Calculated properties

- dissociation of adsorbed CH$_3$CH$_2$I into adsorbed CH$_2$CH$_2$I and H on CH$_2$CHCH$_2$-precovered Mo(110) (2.7 CH$_2$CHCH$_2$ per nm²), cell cross-section 1.12 nm^2: harmonic transition-state theory on RPBE//rev-vdW-DF2 (remark: the barrier may be too high, as the path starts above the reactants' lowest state; the saddle is mainly another motion than the bond's breaking; further bonds break past the saddle) base-10 logarithm of the forward reaction rate constant in s⁻¹ at 200 °C 6.9, base-10 logarithm of the forward reaction rate constant in s⁻¹ at 300 °C 7.9, base-10 logarithm of the forward reaction rate constant in s⁻¹ at 400 °C 8.5, log10 of the reverse rate constant in s⁻¹ at 300 °C, per site at unit coverages 9.5
- dissociation of adsorbed CH$_3$C(O)NCH into adsorbed CH$_3$C(O)NC and H on Rh(111): harmonic transition-state theory on rev-vdW-DF2 (remark: this method missed its lab check on barriers; the saddle has no imaginary mode on a rigid slab) base-10 logarithm of the forward reaction rate constant in s⁻¹ at 200 °C 9.4, base-10 logarithm of the forward reaction rate constant in s⁻¹ at 300 °C 10.2, base-10 logarithm of the forward reaction rate constant in s⁻¹ at 400 °C 10.7, log10 of the reverse rate constant in s⁻¹ at 300 °C, per site at unit coverages 5.6
- splitting of Al(C$_2$H$_5$)$_3$* into Al(C$_2$H$_5$)$_2$* + C$_2$H$_5$* on the mixed aluminum/rhodium-terminated RhAl(110) surface: harmonic transition-state theory on r2SCAN+rVV10//rev-vdW-DF2 (remark: the same calculation in rev-vdW-DF2 missed its lab check on barriers) base-10 logarithm of the forward reaction rate constant in s⁻¹ at 200 °C 11.1, base-10 logarithm of the forward reaction rate constant in s⁻¹ at 300 °C 11.4, base-10 logarithm of the forward reaction rate constant in s⁻¹ at 400 °C 11.5, log10 of the reverse rate constant in s⁻¹ at 300 °C, per site at unit coverages 9.2, log₁₀ of the surface reaction probability per collision from the gas phase at 300 °C 0.0
- reaction Ru(Me-amd)2(CO)2* → Ru(Me-amd)2(CO)* + CO* on Ru(0001) precovered with 12.6 Si per nm², 1.59 nm² cell, Me-amd: N,N'-dimethylacetamidinate: harmonic transition-state theory on rev-vdW-DF2 (remark: this method missed its lab check on clean surfaces' barriers; the surface itself rearranges; an adsorbed state may be short-lived; the layer has a lower arrangement that the search missed; the layer rearranges into a lower form than its reference; the search may have missed a lower arrangement of the layer; DFT didn't follow the whole path; may be too fast, as any rise to the separated fragments isn't counted) base-10 logarithm of the forward reaction rate constant in s⁻¹ at 200 °C 5.1, base-10 logarithm of the forward reaction rate constant in s⁻¹ at 300 °C 5.9, base-10 logarithm of the forward reaction rate constant in s⁻¹ at 400 °C 6.5
- MoO(OH)Cl$_2$(a) + H(a) → MoOCl$_2$(a) + H$_2$O(a) reaction on the Si-terminated (10$\bar{1}$1) slab of hexagonal MoSi$_2$: harmonic transition-state theory on rev-vdW-DF2 (remark: this method missed its lab check on barriers) log10 of the site-normalized forward rate constant in s⁻¹ at unit coverages, 200 °C -3.4, log10 of the site-normalized forward rate constant in s⁻¹ at unit coverages, 300 °C -0.5, log10 of the site-normalized forward rate constant in s⁻¹ at unit coverages, 400 °C 1.5, log10 of the reverse rate constant in s⁻¹ at 300 °C, per site at unit coverages 2.4
- CH$_2$CCHC(ads) → CH$_2$C(ads) + CHC(ads) on Ir(111): harmonic transition-state theory on optB88-vdW//rev-vdW-DF2 (remark: the same calculation in rev-vdW-DF2 missed its lab check on barriers) base-10 logarithm of the forward reaction rate constant in s⁻¹ at 200 °C -1.3, base-10 logarithm of the forward reaction rate constant in s⁻¹ at 300 °C 1.4, base-10 logarithm of the forward reaction rate constant in s⁻¹ at 400 °C 3.3, log10 of the reverse rate constant in s⁻¹ at 300 °C, per site at unit coverages 2.9
- the reaction CH3N* → CH2N* + H* on Si/Ti-terminated C54-TiSi2(131) (axes a < b < c): harmonic transition-state theory on RPBE//rev-vdW-DF2 base-10 logarithm of the forward reaction rate constant in s⁻¹ at 200 °C 3.7, base-10 logarithm of the forward reaction rate constant in s⁻¹ at 300 °C 5.2, base-10 logarithm of the forward reaction rate constant in s⁻¹ at 400 °C 6.3, log10 of the reverse rate constant in s⁻¹ at 300 °C, per site at unit coverages 9.3
- TaF$_4$* → TaF$_3$* + F* on the Al-terminated Al$_3$Ta(110) surface: harmonic transition-state theory on RPBE//rev-vdW-DF2 base-10 logarithm of the forward reaction rate constant in s⁻¹ at 200 °C 7.6, base-10 logarithm of the forward reaction rate constant in s⁻¹ at 300 °C 8.5, base-10 logarithm of the forward reaction rate constant in s⁻¹ at 400 °C 9.1, log10 of the reverse rate constant in s⁻¹ at 300 °C, per site at unit coverages 10.4
- elementary step MoO$_2$Cl* → MoO$_2$* + Cl* on β-Mo$_2$N(001) (Mo/N termination): harmonic transition-state theory on rev-vdW-DF2 (remark: this method missed its lab check on barriers) base-10 logarithm of the forward reaction rate constant in s⁻¹ at 200 °C 7.7, base-10 logarithm of the forward reaction rate constant in s⁻¹ at 300 °C 8.6, base-10 logarithm of the forward reaction rate constant in s⁻¹ at 400 °C 9.3, log10 of the reverse rate constant in s⁻¹ at 300 °C, per site at unit coverages 5.0
- reaction Ru(EtCp)* + H* → Ru* + EtCpH* on Ru/Si-terminated CsCl-type RuSi(110), EtCpH: 1-ethylcyclopentadiene: harmonic transition-state theory on rev-vdW-DF2 (remark: this method missed its lab check on barriers; the saddle has no imaginary mode on a rigid slab; close to its periodic image, so may depend on the cell's size; the saddle is only one stage's, and another may be higher; the barrier may be too low, as DFT didn't follow the whole path; DFT didn't follow the whole path) log10 of the site-normalized forward rate constant in s⁻¹ at unit coverages, 200 °C -17.9, log10 of the site-normalized forward rate constant in s⁻¹ at unit coverages, 300 °C -12.9, log10 of the site-normalized forward rate constant in s⁻¹ at unit coverages, 400 °C -9.4, log10 of the reverse rate constant in s⁻¹ at 300 °C, per site at unit coverages 1.9
- AlHF* → AlF* + H* on the Al-terminated Al$_3$Ti(110) surface: harmonic transition-state theory on r2SCAN+rVV10//rev-vdW-DF2 (remark: the same calculation in rev-vdW-DF2 missed its lab check on barriers) base-10 logarithm of the forward reaction rate constant in s⁻¹ at 200 °C 8.9, base-10 logarithm of the forward reaction rate constant in s⁻¹ at 300 °C 9.8, base-10 logarithm of the forward reaction rate constant in s⁻¹ at 400 °C 10.4, log10 of the reverse rate constant in s⁻¹ at 300 °C, per site at unit coverages 10.6